DFT results

Q: What does PBEsol give for RuCo2NiSi8 (Cm)?
A: The average distance between Co and its 8 nearest neighbours is 2.305 Å.